DFT results

DFT-r2SCAN predicts that Te substituting for As (site 1 of 2) in B4PAs2Sb (Cm) (1 in 12) has a lattice constant a of 11.36 Å, a lattice constant b of 3.438 Å, a lattice constant c of 5.961 Å, a mean distance from the doped site to its 4 nearest neighbours of 2.255 Å and a change in volume per atom of 1.261 %.
DFT-r2SCAN gives Ag_Pt in Rh2Pt (P-3m1) (1 out of 9) a lattice constant a of 2.727 Å, a lattice constant c of 6.668 Å, a mean distance from the doped site to its 12 nearest neighbours of 2.751 Å and a change in volume per atom of 0.377 %.